DFT results

formula & case & theory & remark & quadrupole coupling C_Q of ¹⁷O [MHz] \\
\hline
a-InGaZnO4 cooled at a rate of 270 × 10¹² K/s & O atom (bonded to 3 In and 1 Ga; 3.36 Å from the defect) at an O vacancy (charge 0; the missing O was bonded to 2 In and 1 Ga; nearest metals Ga at 1.7 Å, In at 2.0 Å, In at 2.5 Å, Zn at 2.9 Å and In at 3.0 Å) & LAK on r2SCAN geometries & such values missed their lab check; a learned potential made the glass & 1.86 \\